First-principles data

one Ne atom on free-standing graphene with a trivacancy | rev-vdW-DF2 on r2SCAN+rVV10 geometries (remark: r2SCAN+rVV10 missed its lab check on the few such cases measured) | ΔE_ads in the physisorption well (negative when bound): -0.040 eV
amorphous In-Ga-Zn oxide (In:Ga:Zn = 1:4:1), Ga atom (bonded to 4 O; to 5 O without the defect; 3.56 Å from the defect) at an O vacancy holding one H (charge -1; as H on metal; the missing O was bonded to 2 Ga and 1 Zn; nearest metals Ga at 1.3 Å, Ga at 1.7 Å, Zn at 2.1 Å, Ga at 3.0 Å and Ga at 3.5 Å) | LAK on r2SCAN geometries (remark: such values missed their lab check; a learned potential made the glass; metals trap two of the electrons, and in HSE06 such forms are almost never as stable as charge +1) | C_Q(⁷¹Ga): 11.7 MHz
zinc blende SiGe, substitutional platinum on the silicon site (Pt(Si)), -2 charge state in the ordered alloy | r²SCAN (remark: such values missed their lab check; metastable, as the same atoms form a lower defect; the ground state's spin is unsure; one k-point can split like atoms by about 0.3 eV) | initial-state Ge 2p core-level binding energy shift relative to pristine bulk for an atom 2.4 Å from the defect center (3rd highest value among 3 inequivalent site types at that distance): -1.17 eV | initial-state chemical shift of the germanium 2p binding energy with respect to the defect-free host, averaged over 2 atoms 2.4 Å from the defect centre (2nd of 3 environments at that distance in descending order of value): -1.06 eV | initial-state Ge 2p ΔBE referenced to the defect-free host (1 atom, distance to defect center 2.4 Å, algebraic maximum over 3 nonequivalent sites at that distance): -0.81 eV
third intermediate (INT3) in the aqueous HF cleavage of the Si-N bond of SiF3-N(SiH3)2, a silicon nitride cluster model, 1 further explicit water, etchant at 1 mol/L, associative path; at this point: adduct | ωB97M-V/SMD//B3LYP-D4 | Wiberg bond order between the central Si and the leaving N: 0.43 | partial charge on the central Si from IAO population analysis: 1.98 e | net atomic charge of the leaving N from IAO population analysis: -1.09 e | new-bond Si–O Wiberg index: 0.36
CdTe (cadmium telluride), substitutional fluorine on the tellurium site (F(Te)), total magnetic moment 1 μB for q = 0 and 0 μB for q = -1 | HSE06 (remark: one charge is never the lowest (negative U); it has rearranged away from the named sites; such values missed their lab check) | structural relaxation energy of the q = 0 state from the atomic positions of the q = -1 state: 0.54 eV | Huang–Rhys factor for lattice relaxation after the charge-state change -1 → 0, evaluated in charge state 0: 85 | ħΩ (charge 0, 0/-1 configuration coordinate): 6 meV | structural relaxation energy of the q = -1 state from the atomic positions of the q = 0 state: 0.76 eV | Huang–Rhys factor for lattice relaxation after the charge-state change 0 → -1, evaluated in charge state -1: 51 | ħΩ (charge -1, 0/-1 configuration coordinate): 15 meV
bare Pt(111), O atom (bonded to H and C, and to Pt of the surface) of intact adsorbed MeOH, coverage 0.94 per nm² | r2SCAN ΔSCF on r2SCAN+rVV10 geometries | binding energy of the O 1s photoemission line (zero at the Fermi level, calibrated using one measured line): 532.52 eV
dissociation of [As(HPO4)(OH)4]⁻ in water into [AsO2(HPO4)(OH)]²⁻, H2O and H⁺, ligand, in any protonation state: phosphate | ωB97M-V/SMD//B3LYP-D4 with 12 explicit outer waters plus a DLPNO-CCSD(T) correction found without them (remark: the same calculation in ωB97M-V/SMD missed its lab check; the method's mean absolute error on like measurements is 1.9 log units) | acidity constant pK_a at 25 °C: -3.2
substitutional Mn on the B site (Mn_B) in freestanding monolayer h-BN | HSE06 (remark: such sites, shapes and spins missed their lab check) | overall spin moment when the charge is -1: 5 μB | d_NN(Mn–N), q = -1: 1.94 Å | Mn Bader charge, charge state -1: 1.27 e